DFT results

compound; symmetry; theory; result
Ba4AuI2Cl; P2/m; r2SCAN+rVV10; "Cl 3p PDOS per atom integrated over occupied states 5.8; mean energy of the filled chlorine 3p states measured from the Fermi level -6.54 eV"
Sr2YPt4Ga3; P-4m2; r²SCAN; "Y 4d PDOS per atom integrated over occupied states 2.1; mean energy of the filled yttrium 4d states measured from the Fermi level -2.85 eV; Pt 5d PDOS per atom integrated over occupied states 9.1; mean energy of the filled platinum 5d states measured from the Fermi level -3.46 eV; Ga 4s PDOS per atom integrated over occupied states 1.3; mean energy of the filled gallium 4s states measured from the Fermi level -6.74 eV"
Ca2Ag2Al3; C2/m; r²SCAN; "Ag 4d PDOS per atom integrated over occupied states 9.8; mean energy of the filled silver 4d states measured from the Fermi level -5.62 eV; Al 3p PDOS per atom integrated over occupied states 2.7; mean energy of the filled aluminum 3p states measured from the Fermi level -2.59 eV"
LaSn2Sb; P4/mmm; r2SCAN+rVV10; "La 5d PDOS per atom integrated over occupied states 2.3; mean energy of the filled lanthanum 5d states measured from the Fermi level -3.16 eV; La 4f PDOS per atom integrated over occupied states 0.3; mean energy of the filled lanthanum 4f states measured from the Fermi level -1.22 eV; Sn 5s PDOS per atom integrated over occupied states 1.5; mean energy of the filled tin 5s states measured from the Fermi level -6.97 eV"
BaNi9P5; P6_3/mmc; r²SCAN; "Ba 5p PDOS per atom integrated over occupied states 6.0; mean energy of the filled barium 5p states measured from the Fermi level -13.12 eV; Ni 3d PDOS per atom integrated over occupied states 8.9; mean energy of the filled nickel 3d states measured from the Fermi level -2.39 eV; P 3p PDOS per atom integrated over occupied states 3.9; mean energy of the filled phosphorus 3p states measured from the Fermi level -5.07 eV"
Ba5Sr4; I4/mmm; r²SCAN; "Ba 5p PDOS per atom integrated over occupied states 6.0; mean energy of the filled barium 5p states measured from the Fermi level -14.69 eV"
SrCuNb2O6F; I-4m2; r²SCAN; "Cu 3d PDOS per atom integrated over occupied states 9.7; occupied Cu 3d band centre relative to the VBM -0.87 eV; Nb 4d PDOS per atom integrated over occupied states 2.6; occupied Nb 4d band centre relative to the VBM -6.10 eV; O 2p PDOS per atom integrated over occupied states 4.9; occupied O 2p band centre relative to the VBM -4.86 eV"
BaSrRh4Sn2; P-6m2; r²SCAN; "Ba 5p PDOS per atom integrated over occupied states 6.0; mean energy of the filled barium 5p states measured from the Fermi level -13.40 eV; Rh 4d PDOS per atom integrated over occupied states 8.6; mean energy of the filled rhodium 4d states measured from the Fermi level -1.84 eV; Sn 5s PDOS per atom integrated over occupied states 1.4; mean energy of the filled tin 5s states measured from the Fermi level -7.89 eV"
Ca2NiGa; R3m; r2SCAN+rVV10; "Ni 3d PDOS per atom integrated over occupied states 9.0; mean energy of the filled nickel 3d states measured from the Fermi level -1.74 eV; Ga 4s PDOS per atom integrated over occupied states 1.6; mean energy of the filled gallium 4s states measured from the Fermi level -6.49 eV; Ga 4p PDOS per atom integrated over occupied states 3.0; mean energy of the filled gallium 4p states measured from the Fermi level -2.21 eV"
Sr3NbN3; P63/m; r²SCAN; "Nb 4d PDOS per atom integrated over occupied states 3.5; occupied Nb 4d band centre relative to the VBM -2.33 eV; N 2p PDOS per atom integrated over occupied states 4.5; occupied N 2p band centre relative to the VBM -2.27 eV"
GdY2PdPt2In3; Amm2; r²SCAN; "Gd 5d PDOS per atom integrated over occupied states 2.1; mean energy of the filled gadolinium 5d states measured from the Fermi level -2.58 eV; Gd 4f PDOS per atom integrated over occupied states 7.1; mean energy of the filled gadolinium 4f states measured from the Fermi level -5.25 eV; Y 4d PDOS per atom integrated over occupied states 2.0; mean energy of the filled yttrium 4d states measured from the Fermi level -2.51 eV"
CuMg6ZnO8; P4/mmm; r2SCAN+U; "Cu 3d PDOS per atom integrated over occupied states 9.3; mean energy of the filled copper 3d states measured from the Fermi level -4.20 eV; Zn 3d PDOS per atom integrated over occupied states 9.9; mean energy of the filled zinc 3d states measured from the Fermi level -6.34 eV; O 2p PDOS per atom integrated over occupied states 5.5; mean energy of the filled oxygen 2p states measured from the Fermi level -4.11 eV"
La2AgAl4Si3; P-4m2; r²SCAN; "La 5d PDOS per atom integrated over occupied states 2.4; mean energy of the filled lanthanum 5d states measured from the Fermi level -2.63 eV; La 4f PDOS per atom integrated over occupied states 0.2; mean energy of the filled lanthanum 4f states measured from the Fermi level -1.57 eV; Ag 4d PDOS per atom integrated over occupied states 9.7; mean energy of the filled silver 4d states measured from the Fermi level -6.03 eV"
Sr3PtP4; Immm; r²SCAN; "Pt 5d PDOS per atom integrated over occupied states 8.9; mean energy of the filled platinum 5d states measured from the Fermi level -4.04 eV; P 3p PDOS per atom integrated over occupied states 4.2; mean energy of the filled phosphorus 3p states measured from the Fermi level -3.48 eV"
Sn6NbOF15; Cc; r²SCAN; "Sn 5s PDOS per atom integrated over occupied states 1.7; occupied Sn 5s band centre relative to the VBM -3.04 eV; Sn 5p PDOS per atom integrated over occupied states 0.8; occupied Sn 5p band centre relative to the VBM -3.23 eV; Nb 4d PDOS per atom integrated over occupied states 2.3; occupied Nb 4d band centre relative to the VBM -5.23 eV"
fassinaite (Pb2(CO3)(S2O3)); -; r²SCAN; "Pb 6s PDOS per atom integrated over occupied states 1.9; occupied Pb 6s band centre relative to the VBM -5.99 eV; Pb 6p PDOS per atom integrated over occupied states 0.9; occupied Pb 6p band centre relative to the VBM -4.51 eV; C 2p PDOS per atom integrated over occupied states 1.4; occupied C 2p band centre relative to the VBM -6.77 eV"
Ta4Nb3Sn; P4/mmm; r²SCAN; "Sn 5p PDOS per atom integrated over occupied states 2.9; mean energy of the filled tin 5p states measured from the Fermi level -3.60 eV"
Sr4Ru3O10; I4/mmm; r²SCAN; "Ru 4d PDOS per atom integrated over occupied states 5.9; mean energy of the filled ruthenium 4d states measured from the Fermi level -4.26 eV; O 2p PDOS per atom integrated over occupied states 5.1; mean energy of the filled oxygen 2p states measured from the Fermi level -4.38 eV"
Sr5Rh19P12; P-62m; r²SCAN; "Rh 4d PDOS per atom integrated over occupied states 8.3; mean energy of the filled rhodium 4d states measured from the Fermi level -3.24 eV; P 3p PDOS per atom integrated over occupied states 3.6; mean energy of the filled phosphorus 3p states measured from the Fermi level -5.18 eV"
Hf6IrN; P-1; r²SCAN; "Hf 5d PDOS per atom integrated over occupied states 2.9; mean energy of the filled hafnium 5d states measured from the Fermi level -2.18 eV; Ir 5d PDOS per atom integrated over occupied states 7.9; mean energy of the filled iridium 5d states measured from the Fermi level -3.59 eV; N 2p PDOS per atom integrated over occupied states 4.1; mean energy of the filled nitrogen 2p states measured from the Fermi level -5.31 eV"
CaY2Te3; Immm; r2SCAN+rVV10; "Y 4d PDOS per atom integrated over occupied states 2.3; Te 5s PDOS per atom integrated over occupied states 1.7; mean energy of the filled tellurium 5s states measured from the Fermi level -12.82 eV; Te 5p PDOS per atom integrated over occupied states 4.8; mean energy of the filled tellurium 5p states measured from the Fermi level -4.46 eV"
CaAu4Sb; F-43m; r²SCAN; "Au 5d PDOS per atom integrated over occupied states 9.8; mean energy of the filled gold 5d states measured from the Fermi level -4.44 eV; Sb 5s PDOS per atom integrated over occupied states 1.9; mean energy of the filled antimony 5s states measured from the Fermi level -9.01 eV; Sb 5p PDOS per atom integrated over occupied states 3.9; mean energy of the filled antimony 5p states measured from the Fermi level -2.76 eV"
RaSrGdBiO6; C2/c; r²SCAN; "Gd 5d PDOS per atom integrated over occupied states 1.3; occupied Gd 5d band centre relative to the VBM -2.19 eV; Gd 4f PDOS per atom integrated over occupied states 7.1; occupied Gd 4f band centre relative to the VBM -1.88 eV; Bi 6s PDOS per atom integrated over occupied states 1.0; occupied Bi 6s band centre relative to the VBM -8.22 eV"
BaPb2GeCl8; P2/m; r2SCAN+rVV10; "Ba 5p PDOS per atom integrated over occupied states 6.0; occupied Ba 5p band centre relative to the VBM -10.81 eV; Pb 6s PDOS per atom integrated over occupied states 2.0; occupied Pb 6s band centre relative to the VBM -5.92 eV; Pb 6p PDOS per atom integrated over occupied states 1.2; Ge 4s PDOS per atom integrated over occupied states 2.0"
Mg2NiCuGa4; Amm2; r²SCAN; "Ni 3d PDOS per atom integrated over occupied states 9.0; mean energy of the filled nickel 3d states measured from the Fermi level -2.07 eV; Cu 3d PDOS per atom integrated over occupied states 9.7; mean energy of the filled copper 3d states measured from the Fermi level -3.93 eV; Ga 4s PDOS per atom integrated over occupied states 1.2; mean energy of the filled gallium 4s states measured from the Fermi level -6.68 eV"
CoPd2Se6; C2/m; r2SCAN+rVV10; "Co 3d PDOS per atom integrated over occupied states 7.7; mean energy of the filled cobalt 3d states measured from the Fermi level -1.63 eV; Pd 4d PDOS per atom integrated over occupied states 8.7; mean energy of the filled palladium 4d states measured from the Fermi level -3.96 eV; Se 4p PDOS per atom integrated over occupied states 4.3; mean energy of the filled selenium 4p states measured from the Fermi level -3.26 eV"
beta-LiUO2(AsO4); P-1; r²SCAN; "U 6d PDOS per atom integrated over occupied states 1.7; occupied U 6d band centre relative to the VBM -3.10 eV; U 5f PDOS per atom integrated over occupied states 2.6; occupied U 5f band centre relative to the VBM -1.56 eV; As 4s PDOS per atom integrated over occupied states 0.6; occupied As 4s band centre relative to the VBM -8.11 eV"
TaFeSi; Pnma; r²SCAN; "Ta 5d PDOS per atom integrated over occupied states 4.2; mean energy of the filled tantalum 5d states measured from the Fermi level -3.01 eV; Fe 3d PDOS per atom integrated over occupied states 6.8; mean energy of the filled iron 3d states measured from the Fermi level -2.80 eV; Si 3p PDOS per atom integrated over occupied states 3.1; mean energy of the filled silicon 3p states measured from the Fermi level -4.32 eV"
Y4Ru2CuZn; R-3m; r²SCAN; "Y 4d PDOS per atom integrated over occupied states 2.2; mean energy of the filled yttrium 4d states measured from the Fermi level -1.99 eV; Ru 4d PDOS per atom integrated over occupied states 7.6; mean energy of the filled ruthenium 4d states measured from the Fermi level -1.72 eV; Cu 3d PDOS per atom integrated over occupied states 9.7; mean energy of the filled copper 3d states measured from the Fermi level -3.23 eV"
La3Ir2Ga3; C2/m; r²SCAN; "Ga 4s PDOS per atom integrated over occupied states 1.2; mean energy of the filled gallium 4s states measured from the Fermi level -6.26 eV; Ga 4p PDOS per atom integrated over occupied states 2.1; mean energy of the filled gallium 4p states measured from the Fermi level -2.10 eV"
La3NiIr2Sn3; P-62m; r²SCAN; "Ir 5d PDOS per atom integrated over occupied states 8.1; mean energy of the filled iridium 5d states measured from the Fermi level -2.24 eV; Sn 5s PDOS per atom integrated over occupied states 1.4; mean energy of the filled tin 5s states measured from the Fermi level -7.55 eV; Sn 5p PDOS per atom integrated over occupied states 2.8; mean energy of the filled tin 5p states measured from the Fermi level -2.80 eV"
La4GeTe3; I4/mmm; r2SCAN+rVV10; "La 5d PDOS per atom integrated over occupied states 2.1; La 4f PDOS per atom integrated over occupied states 0.2; mean energy of the filled lanthanum 4f states measured from the Fermi level -2.04 eV; Ge 4s PDOS per atom integrated over occupied states 1.4; mean energy of the filled germanium 4s states measured from the Fermi level -7.73 eV; Ge 4p PDOS per atom integrated over occupied states 3.1"